RbClO4 (Pnma, no. 62), electrons; r²SCAN + spin-orbit coupling; maximum S²σ/τ at 300 K 3.1 ×10¹⁰ W/(m K² s); maximum S²σ/τ at 600 K 8.6 ×10¹⁰ W/(m K² s); maximum S²σ/τ at 900 K 16 ×10¹⁰ W/(m K² s)
TiAlN2 (P4/mmm, no. 123), temp. 600 K; r2SCAN (remark: metallic, and in good metals electrons carry most of the heat; by r2SCAN, their part is 55 W/(m K) at 300 K; the lattice part leaves out scattering by electrons, so may be too high); lattice thermal conductivity κ_L in the a direction 12 W/m·K; lattice thermal conductivity along the b axis 12 W/m·K; lattice thermal conductivity κ_l in the c direction 10 W/m·K
SrPuO4 (C2/m); r²SCAN and HSE06; vibrational frequency with the highest IR intensity 312 cm⁻¹; IR intensity of the most intense mode 1924 km/mol; infrared intensity sum 4784 km/mol; largest ω_LO among the polar modes 742 cm⁻¹
Cd2MgO3 (P-3m1, no. 164); r2SCAN; average on-site harmonic force constant for magnesium 126 N/m; average on-site harmonic force constant for cadmium 149 N/m; average on-site harmonic force constant for oxygen 129 N/m
behierite (TaBO4), electrons; r²SCAN + spin-orbit coupling; Seebeck coefficient at 600 K and a carrier concentration of 1e+18 cm⁻³ -845 uV/K; Seebeck coefficient at 600 K and a carrier concentration of 1e+19 cm⁻³ -647 uV/K; Seebeck coefficient at 600 K and a carrier concentration of 1e+20 cm⁻³ -448 uV/K; Seebeck coefficient at 600 K and a carrier concentration of 1e+21 cm⁻³ -249 uV/K
kalsilite (AlKSiO4) (P63, no. 173); r2SCAN; distance to the convex hull 0.0 meV/atom; cohesive energy of the solid 5.95 eV atom⁻¹; mass density 2.61 g/cc [experimental value: density 2.61 g/cm³ (kalsilite)]
beta-InSe (P63/mmc); r²SCAN and r²SCAN+rVV10; high-frequency dielectric constant 7.08; ionic dielectric constant 2.39; real part of the refractive index 2.66; birefringence δ 0.090; R (below E_g) 0.206; electronic polarisability 9.45 Å³ per formula unit [experimental value: electronic permittivity 6.7 (β, in the basal plane, 298 K, Lorentz oscillator reflectance fit)]
Au2Sr4BaO8 (I4/mmm, no. 139); r2SCAN; high-frequency dielectric constant 4.35; ionic dielectric constant 8.74; real part of the refractive index 2.09; birefringence δ 0.181; R (below E_g) 0.124; electronic polarisability 29.5 Å³ per formula unit
ZnMg8N6 (P63/mcm, no. 193), electrons; HSE06 + spin-orbit coupling; Seebeck coefficient at 900 K and a carrier concentration of 1e+18 cm⁻³ -434 uV/K; Seebeck coefficient at 900 K and a carrier concentration of 1e+19 cm⁻³ -242 uV/K; Seebeck coefficient at 900 K and a carrier concentration of 1e+20 cm⁻³ -89 uV/K
GaTe (R3m, no. 160); r²SCAN + spin-orbit coupling (remark: The undoped crystal's own electrons and holes change the coefficient by 10 μV/K or more up to 10¹⁸ per cm³ at 600 K and up to 10¹⁹ at 900 K, and the second set's often at heavier doping and lower temperature too. Those values hang on the gap, and on giving electrons and holes the same relaxation time. r2SCAN usually makes a gap too narrow. HSE06 gives these bands a gap of 0.87 eV); conductivity-to-relaxation-time ratio (undoped, a direction, 300 K) 3.5e-05 ×10¹⁸ per Ω m s; conductivity-to-relaxation-time ratio (undoped, a direction, 600 K) 0.019 ×10¹⁸ per Ω m s; conductivity-to-relaxation-time ratio (undoped, a direction, 900 K) 0.20 ×10¹⁸ per Ω m s; intrinsic c-axis conductivity per unit relaxation time (σ_c/τ) at T = 300 K 7.4e-05 ×10¹⁸ per Ω m s; intrinsic c-axis conductivity per unit relaxation time (σ_c/τ) at T = 600 K 0.036 ×10¹⁸ per Ω m s; intrinsic c-axis conductivity per unit relaxation time (σ_c/τ) at T = 900 K 0.36 ×10¹⁸ per Ω m s
BiTeS (C2/m, no. 12); r²SCAN + spin-orbit coupling (remark: The undoped crystal's own electrons and holes change the coefficient by 10 μV/K or more up to 10²⁰ per cm³ at 300 K, up to 10²⁰ at 600 K and up to 10²¹ at 900 K, and the second set's often at heavier doping and lower temperature too. Those values, of which some even have their sign reversed, hang on the overlap, and on giving electrons and holes the same relaxation time. r2SCAN can close a real gap. HSE06 gives these bands no gap); S (undoped, third-best conducting axis, 300 K) 1 uV/K; S (undoped, third-best conducting axis, 600 K) 19 uV/K; S (undoped, third-best conducting axis, 900 K) 44 uV/K
CaBPO5 (P3121), electrons; r²SCAN + spin-orbit coupling; Seebeck coefficient at 600 K and a carrier concentration of 1e+18 cm⁻³ -502 uV/K; Seebeck coefficient at 600 K and a carrier concentration of 1e+19 cm⁻³ -306 uV/K; Seebeck coefficient at 600 K and a carrier concentration of 1e+20 cm⁻³ -130 uV/K
Ba2N (R-3m); r²SCAN+rVV10; first-neighbor distance r(Ba–N) 2.74 Å
Sn2As2Te5 (P-3m1, no. 164), holes; HSE06 + spin-orbit coupling; Seebeck coefficient at 300 K and a carrier concentration of 1e+18 cm⁻³ 341 uV/K; Seebeck coefficient at 300 K and a carrier concentration of 1e+19 cm⁻³ 269 uV/K; Seebeck coefficient at 300 K and a carrier concentration of 1e+20 cm⁻³ 104 uV/K; Seebeck coefficient at 300 K and a carrier concentration of 1e+21 cm⁻³ 35 uV/K
AlCu2Ba2F12 (P-1, no. 2); r2SCAN (remark: may be too low, without LO-TO splitting); ω_max 673 cm⁻¹
Ir4Ca3Si4 (I-43m, no. 217); r2SCAN; vibrational free energy at 50 K 39 meV/atom; vibrational free energy at 100 K 36 meV/atom; vibrational free energy at 200 K 19 meV/atom; vibrational free energy at 298 K -7 meV/atom; vibrational free energy at 600 K -130 meV/atom; vibrational free energy at 1000 K -351 meV/atom